First-principles data

Compound & Space group & Theory & Result \\
\hline
Tb2Cu(SO4)2(TeO3)2 & P-1 & DFT-r2SCAN & abs(m_s) on Cu (SOC, no 4f moments) 0.68 Bohr magnetons \\
Na2Sm2PaS6 & C2/m & r2SCAN+rVV10 & abs(m_s) on Pa (SOC, no 4f moments) 0.86 Bohr magnetons; total spin magnetization (SOC included, 4f moments excluded) 0.95 μB per formula unit \\
Na2DyPuO6 & R3 & DFT-r2SCAN & abs(m_s) on Pu (SOC, no 4f moments) 1.09 Bohr magnetons \\
Dy6IrO12 & R-3 & DFT-r2SCAN & abs(m_s) on Ir (SOC, no 4f moments) 1.15 Bohr magnetons \\